A substitutional arsenic impurity at the silicon site in high-pressure clinoenstatite (MgSiO3) (on 1 of 8 sublattice sites) was studied in PBEsol, where its total spin moment per cell equals 1 Bohr magnetons and its maximum site-projected spin moment equals 0.239 Bohr magnetons.

Neutral antisite sodium on the indium sublattice in InCd2NaS4 (I-42m) (32-site supercell) was studied in LDA (remark: doubtful: the moment doesn't fit the electron count, so bands are partly filled on this k-mesh), where its total spin moment per cell equals 1.759 Bohr magnetons and its maximum site-projected spin moment equals 0.168 Bohr magnetons.

A substitutional indium impurity at the tin site in SnFe3C (Pm-3m) (on 1 of 8 sublattice sites) was studied in HISS (remark: doubtful), where its total spin moment per cell equals 47.14 Bohr magnetons.

A neutral W-on-Mn antisite in VWMoMn (F-43m) (32-atom cell) was studied in PBEsol (remark: doubtful: the moment doesn't fit the electron count, so bands are partly filled on this k-mesh), where its total spin moment per cell equals 0.554 Bohr magnetons and its maximum site-projected spin moment equals 0.133 Bohr magnetons.

Within TASK, Mo substituting for Te in α-TeO2 (P41212) (12.5% Mo) is found to have a total spin moment per cell of 2.001 Bohr magnetons and a maximum site-projected spin moment of 1.774 Bohr magnetons.

Within TM, a neutral H interstitial in Zn3SSe2 (P3m1) (36-atom cell) is found to have a total spin moment per cell of 1 Bohr magnetons and a maximum site-projected spin moment of 0.221 Bohr magnetons.

Within PBEsol, a neutral oxygen monovacancy in MnHgO3 (R-3) (40-site supercell) is found to have a total spin moment per cell of 0.000 Bohr magnetons and a maximum site-projected spin moment of 2.429 Bohr magnetons.

A neutral Fe vacancy in LaFe3B4O12 (R32) (40-atom cell) was studied in TASK (remark: not the ground state), where its total spin moment per cell equals 22 Bohr magnetons and its maximum site-projected spin moment equals 4.251 Bohr magnetons.

A substitutional iodine impurity at the tellurium site in CoTeBr (Cm) (on 1 of 12 sublattice sites) was studied in DD-PBE0 (remark: doubtful: the k-mesh, or the interpolation on it, may be too coarse), where its total spin moment per cell equals 3 Bohr magnetons and its maximum site-projected spin moment equals 1.837 Bohr magnetons.

Within PBEsol, neutral antisite selenium on the gold sublattice (6-fold site) in AuScOSe (P21) (32-site supercell) (remark: doubtful: the cell, or its vacuum, may be too small for this result) is found to have a total spin moment per cell of 0.333 Bohr magnetons and a maximum site-projected spin moment of 0.085 Bohr magnetons.

A substitutional gallium impurity at the silicon site in a sheet of SiS2 (doped with 4.17% gallium) was studied in r2SCAN, where its total spin moment per cell equals 1 Bohr magnetons and its maximum site-projected spin moment equals 0.134 Bohr magnetons.

Within HSE06, a substitutional silicon impurity at the selenium site in NaCl-type MgSe (on 1 of 27 sublattice sites) is found to have a total spin moment per cell of 2 Bohr magnetons and a maximum site-projected spin moment of 0.426 Bohr magnetons.

A substitutional barium impurity at the tantalum site in LiNbO3-type TaLiO3 (on 1 of 8 sublattice sites) was studied in PBEsol, where its total spin moment per cell equals 3 Bohr magnetons and its maximum site-projected spin moment equals 0.481 Bohr magnetons.

Within PBEsol, a substitutional manganese impurity at the platinum site in B20 AlPt (P213) (doped with 3.12% manganese) (remark: doubtful) is found to have a total spin moment per cell of 3.758 Bohr magnetons.

A neutral niobium monovacancy in NbTaO5 (C2) (28-site supercell) was studied in optB88-vdW, where its total spin moment per cell equals 1 Bohr magnetons and its maximum site-projected spin moment equals 0.393 Bohr magnetons.

Within PBEsol, a substitutional cadmium impurity at the sodium site in NaBTiO4 (I-4) (on 1 of 5 sublattice sites) is found to have a total spin moment per cell of 1 Bohr magnetons and a maximum site-projected spin moment of 0.270 Bohr magnetons.

A substitutional nitrogen impurity at the oxygen site in CoLi6O4 (P42/nmc) (on 1 of 16 sublattice sites) was studied in PBEsol+SOC, where its total spin moment per cell equals 12.98 Bohr magnetons, its maximum site-projected spin moment equals 2.605 Bohr magnetons and its maximum absolute m_orb over all atomic sites equals 0.191 Bohr magnetons.

Within r2SCAN, As substituting for Se in MgAl2Se4 (I-42m) (1 in 20) is found to have a total spin moment per cell of 1 Bohr magnetons and a maximum site-projected spin moment of 0.416 Bohr magnetons.

Within PBEsol, a neutral arsenic monovacancy in Al3AsSb2 (I-4m2) (54-site supercell) (remark: doubtful) is found to have a total spin moment per cell of 0.500 Bohr magnetons and a maximum site-projected spin moment of 0.032 Bohr magnetons.

Within PBEsol, a neutral indium monovacancy (site 2 of 5) in Ga2In5P3As4 (Cm) (42-site supercell) (remark: doubtful: the moment doesn't fit the electron count, so bands are partly filled on this k-mesh) is found to have a total spin moment per cell of 0.555 Bohr magnetons and a maximum site-projected spin moment of 0.104 Bohr magnetons.

A neutral magnesium monovacancy in MgBa2SeO6 (Fm-3m) (40-site supercell) was studied in PBEsol (remark: doubtful: the moment doesn't fit the electron count, so bands are partly filled on this k-mesh), where its total spin moment per cell equals 0.667 Bohr magnetons and its maximum site-projected spin moment equals 0.040 Bohr magnetons.

Within WC, a substitutional nitrogen impurity at the oxygen site in BiScBa2O6 (R-3) (on 1 of 18 sublattice sites) is found to have a total spin moment per cell of 1 Bohr magnetons and a maximum site-projected spin moment of 0.800 Bohr magnetons.

Within WC, a substitutional lutetium impurity at the calcium site in PtCaF6 (R-3) (on 1 of 4 sublattice sites) is found to have a total spin moment per cell of 1 Bohr magnetons and a maximum site-projected spin moment of 0.209 Bohr magnetons.

Within vdW-DF2, a neutral F interstitial in matlockite-type BaFI (P4/nmm) (24-atom cell) (remark: doubtful) is found to have a total spin moment per cell of 0.333 Bohr magnetons and a maximum site-projected spin moment of 0.110 Bohr magnetons.